Calculated properties

1. Si$_{4}$O$_{5}$N$_{2}$ with an amorphous structure, one Xe atom: r2SCAN on r2SCAN+rVV10 geometries (remark: not checked against measurements; a learned potential made the glass) median percolation barrier for permeation through 5 glass cells, each measured from the free gas 5.03 eV, energy barrier for diffusion along the easiest path through the glass (highest point minus lowest-energy site, median of 5 supercells) 4.75 eV
2. gaseous SnCl2(OH2), name: aquadichlorotin: binary-encounter-Bethe (BEB) theory on Hartree-Fock orbitals with an ωB97M-V threshold (remark: not checked against measurements) total cross section for ionization by electron impact at 10 eV 0.0512 Å², total cross section for ionization by electron impact at 12 eV 0.479 Å², total cross section for ionization by electron impact at 15 eV 2.20 Å², total cross section for ionization by electron impact at 20 eV 5.16 Å², total cross section for ionization by electron impact at 30 eV 8.99 Å², total cross section for ionization by electron impact at 50 eV 11.9 Å²
3. α-cristobalite SiO$_{2}$(101) slab with single (Q3) silanols at a coverage of 4.9 nm⁻², C atom (in C12H29HfN3; bonded to 3 H and C; one of 6 alike) of the adsorbed product of the step O-Hf(NEt2)3* + H → O-Hf(NEt2)2(NEtCHMe)* + H2 (earlier: Hf(NEt2)4 binds at O-H and loses NEt2 as HNEt2), adsorption density 0.61 nm⁻²: r2SCAN on r2SCAN+rVV10 geometries (remark: the product may have lower forms) atoms-in-molecules (AIM) charge on C in the ground state -0.03 e, net Bader charge of the core-ionized carbon atom, core-hole charge included -1.13 e, increase in the adsorbate's Bader electron population with the core hole (an overestimate of the charge transfer) 0.07, difference between the highest and lowest initial-state C 1s shifts of like atoms 0.46 eV
4. clean TiN(100), bis(ethylcyclopentadienyl)ruthenium adsorbed on a full inhibitor layer of dichlorodimethylsilane (bound by SiMe2Cl2 → SiC2H6Cl* + Cl*; 1.7 per nm²), A = 1.78 nm² per cell: transition-state theory on rev-vdW-DF2//r2SCAN+rVV10 (remark: not checked against measurements; with estimated vibrations) molecular desorption activation energy from the local Arrhenius slope at 250 °C 0.71 eV, decadic logarithm of the molecular desorption rate constant in s⁻¹ at 150 °C 9.7, decadic logarithm of the molecular desorption rate constant in s⁻¹ at 250 °C 11.4, decadic logarithm of the molecular desorption rate constant in s⁻¹ at 350 °C 12.5
5. Ru-on-Ru(10$\bar{1}$5) thermal ALD with the Ru(acac)2(CO)$_{2}$ half-cycle followed by the H$_{2}$O half-cycle, doses: 10 Pa for 2 s then 100 Pa for 10 s, with 5 s purges, acac: acetylacetonate: a mean-field microkinetic model on rev-vdW-DF2 (worse than guessing on published processes) (remark: this model missed its lab check; every site acts as a step edge in the model; the precursor already loosens a ligand as it lands; the model has no sink for the precursor's carbon, so any that stays limits growth; no sign that the precursor is stable; rests on which adsorbates are assumed to crowd each other; the precursor may go on decomposing, so the real window may end far lower; the film may be impure) upper temperature limit of the ALD window (scanned from 50 to 400 °C) 400 °C
6. InP (F-43m), Sb on P's site at the intrinsic stacking fault on (111), charge 0, relative to its site in the bulk: HSE06 on r2SCAN geometries (VASP) (remark: not checked against measurements) site energy at 0.4 Å from the fault center toward the anion face (hexagonal stacking) -0.002 eV, segregation energy in a hexagonally stacked layer 3.0 Å from the fault centre towards the cation face -0.002 eV
7. gaseous RuCl3(NH2), name: amidotrichlororuthenium: binary-encounter-Bethe (BEB) theory on Hartree-Fock orbitals with an ωB97M-V threshold (remark: not checked against measurements; Hartree-Fock's electronic state may differ from DFT's) rate coefficient for ionization by electron impact (Maxwell–Boltzmann distribution, k_BT_e = 2 eV) 3.3e-16 m³/s, rate coefficient for ionization by electron impact (Maxwell–Boltzmann distribution, k_BT_e = 3 eV) 2.9e-15 m³/s, rate coefficient for ionization by electron impact (Maxwell–Boltzmann distribution, k_BT_e = 5 eV) 2e-14 m³/s, rate coefficient for ionization by electron impact (Maxwell–Boltzmann distribution, k_BT_e = 10 eV) 1.1e-13 m³/s
8. the gas-phase dissociative electron attachment e⁻ + AlMe2(OMe) → AlMe2⁻ + OCH3: r2SCAN-D4//ωB97X-D3(BJ) (remark: not checked against measurements) thermochemical onset at 0 K 4.00 eV